* V4WRu (Cmmm, No. 65), (100) face, thickness t = 4.2 Å: DFT (r2SCAN) calculated bandgap energy 0.0 eV
* Gd2CCl (R-3m, No. 166), (11-20) face, thickness t = 7.3 Å: hybrid DFT (HSE06) density of electronic states g(E) within roughly 0.2 eV on either side of the Fermi level 0.163 states/eV per atom, spin polarization ratio near the Fermi energy 90.79 %, maximum site-projected spin moment 7.116 Bohr magnetons
* RhCu3Ga3 (P63/m, No. 176), (0001) face, thickness t = 6.2 Å: DFT (r2SCAN) surface energy γ 1.1 J/m^2
* Na5InO4 (Pmmn, No. 59), point defect F_O (site 1 of 2), 1 out of 16: DFT (r2SCAN) cell length a 7.397 Å, cell length b 7.632 Å, lattice parameter c 5.469 Å, mean dopant–neighbour distance over the 6 closest atoms 2.432 Å, change in cell volume per atom 1.530 %
* IrNiGe2Si2 (R-3m, No. 166): DFT (PBEsol) density of electronic states g(E) within roughly 0.4 eV on either side of the Fermi level 0.320 states/eV per atom
* orthorhombic LiInS2, (100) face, thickness t = 6.9 Å: DFT (PBEsol) E_vac − E_VBM 6.0 eV
* Ca3AuIn3SiGe (P-6): DFT (PBEsol) formation energy -0.6 eV atom⁻¹
* MgGeP2 (I-42d), Te substituting for P, 1 in 16: BLYP calculated widest gap in the density of states around EF 1.175 eV, calculated E_LUMO − E_HOMO 0.000 eV [measured: undoped MgGeP2 (sphalerite, F-43m): band gap 2.0 eV]
* Mg2Cd2Te3Se (C2): MACE-MPA-0 (machine-learned potential) V/N 34 Å³ per atom
* UFe3B2 (P6/mmm, No. 191), point defect v_U×, 36-atom supercell, referenced to the pure elements: DFT (PBEsol) E_f 4.4 eV
* Na2AgCl3 (I4/mmm, No. 139): N12-SX calculated Eg^dir 4.934 eV, reciprocal of the direction-averaged inverse hole effective mass 0.718 m_e
* InGa3Al2Sb6 (C2, No. 5), point defect Al_Ga× (site 2 of 3), 36-site supercell: PBEsol+D3 calculated widest gap in the density of states around EF 0.428 eV, calculated E_LUMO − E_HOMO 0.428 eV
* SrPd12 (Immm, No. 71), point defect Cd_Pd (site 2 of 3), 1 out of 24: optB88-vdW density of electronic states g(E) within roughly 0.4 eV on either side of the Fermi level 1.237 states/eV per atom
* 3R β-CuCNS (R3m, No. 160), point defect Ga_C, 1 out of 8: hybrid DFT (HSE06) substitutional energy 2.1 eV
* Ti2AlC (R3m, No. 160), (11-20) face, thickness t = 9.1 Å: EV93 workfunction 2.7 eV
* TiNb2Ga2 (P4/mbm): MACE-MPA-0 (machine-learned potential) V/N 17 Å³ per atom
* InSnI3 (Cmcm), Se substituting for I (site 2 of 2), 1 in 18: HSE12s calculated widest gap in the density of states around EF 0.772 eV, calculated E_LUMO − E_HOMO 0.765 eV, net μ_spin per cell 1 Bohr magnetons, maximum site-projected spin moment 0.287 Bohr magnetons
* LuVO4 (P2/c, No. 13), (001) face, thickness t = 7.6 Å: r2SCAN-L (remark: doubtful: it includes the strain energy of another functional's geometry) surface energy γ 0.6 J/m^2
* CsCl-type CaPd (Pm-3m, No. 221), (110) face, thickness t = 7.4 Å: DFT (PBEsol) (remark: doubtful) density of electronic states g(E) within roughly 0.2 eV on either side of the Fermi level 0.375 states/eV per atom
* NbMoN (P3m1, No. 156): DFT (PBEsol) (remark: without LO-TO splitting) highest phonon wavenumber at q = 0 (without LO–TO splitting) 495 cm⁻¹
* Sc2VAlO6 (R3, No. 146), point defect Ge_Al, 1 out of 4: hybrid DFT (HSE06) substitutional energy 4.7 eV
* NiAuZn3 (P21/m), (010) surface, 7.3 Å film: HISS+SOC density of electronic states g(E) within roughly 0.2 eV on either side of the Fermi level 0.293 states/eV per atom
* Cu2SnTe3 (Cm, No. 8), point defect Ir_Sn, 1 out of 5: hybrid DFT (HSE06) density of electronic states g(E) within roughly 0.4 eV on either side of the Fermi level 0.144 states/eV per atom
* Y2V2O7 (C2/m, No. 12), (110) face, thickness t = 10.7 Å: DFT (r2SCAN) maximum site-projected spin moment 1.284 Bohr magnetons
* La6CuSe5 (C2/m): WC density of electronic states g(E) within roughly 0.4 eV on either side of the Fermi level 0.663 states/eV per atom
* HfSbTe (C2/m, No. 12), point defect v_Hf×, 30-atom supercell, referenced to the pure elements: MS1 (remark: doubtful: it includes the strain energy of another functional's geometry) E_f 3.4 eV
* Ni4ZnAl (C2/m, No. 12): GAM (remark: doubtful: it includes the strain energy of another functional's geometry) formation energy -0.3 eV atom⁻¹
* NbMoSn4 (I4/mcm, No. 140), point defect Bi_Sn, 1 out of 16: rev-vdW-DF2 (remark: doubtful: it includes the strain energy of another functional's geometry) substitutional energy 0.3 eV
* Au5Cu (P-62m, No. 189), (10-10) face, thickness t = 4.2 Å: optB88-vdW (remark: doubtful) workfunction 5.6 eV
* CaAu2SiS4 (I222, No. 23): DFT (PBEsol) reciprocal of the direction-averaged inverse hole effective mass 0.451 m_e, median optical transition energy E_med 5.133 eV
* Ag8Cu (P-31m): SevenNet-l3i5 (machine-learned potential) lowest optical phonon frequency at Γ (imaginary shown as negative) 56.76 cm⁻¹
* BaPtSnGe2 (I4mm, No. 107), point defect O_i×, 25-site supercell: revTPSS density of electronic states g(E) within roughly 0.4 eV on either side of the Fermi level 0.352 states/eV per atom